BiAg3Ba2Sb4 [P-4m2] was studied in r2SCAN+rVV10, where its V/N equals 29 Å^3/atom. SnNi8Mg3 [R3m] was studied in DFT-r2SCAN, where its interband imaginary permittivity ε″ at 0.5 eV equals 115, its interband imaginary permittivity ε″ at 0.75 eV equals 51, its interband imaginary permittivity ε″ at 1 eV equals 41, its interband imaginary permittivity ε″ at 1.25 eV equals 28, its interband imaginary permittivity ε″ at 1.5 eV equals 25 and its interband imaginary permittivity ε″ at 2 eV equals 16. BiNa6F12 [P-1] was studied in DFT-r2SCAN, where its magnetization M equals 0.1 μB per atom. In3Sr7O2 [Cmmm] was studied in DFT-r2SCAN, where its second-order elastic constant C11 equals 66.9 GPa, its second-order elastic constant C12 equals 25.2 GPa, its second-order elastic constant C13 equals 30.8 GPa, its second-order elastic constant C22 equals 65.0 GPa, its second-order elastic constant C23 equals 25.0 GPa and its second-order elastic constant C33 equals 67.9 GPa. The 155Gd Mössbauer parameters of NiGd2BaO5 [Immm] was studied in DFT-r2SCAN, where its Gd Mössbauer isomer shift with respect to a source in SmPd3 equals 0.51 mm/s, its quadrupole coupling eQV_zz at the Gd site equals -6.04 mm/s, its Gd-site V_zz equals -13.7 ×10²¹ V/m² and its asymmetry parameter of the electric field gradient at Gd equals 0.45. Within DFT-r2SCAN, BiPd4Mn [C2/m] is found to have a V/N of 17 Å^3/atom. Within DFT-r2SCAN, InAlF6 [P-31c] is found to have a shear modulus of elasticity of 40.8 GPa, a Young's modulus E of 95.0 GPa, a ν of 0.16, a volumetric mass density of 4.42 g/cm³, a bulk modulus of 44.5 GPa and a universal anisotropy index (5G_V/G_R + K_V/K_R − 6) of 1.3. ZrBeSr2S5 [Cmc21] was studied in DFT-HSE06, where its computed bandgap equals 1.7 eV.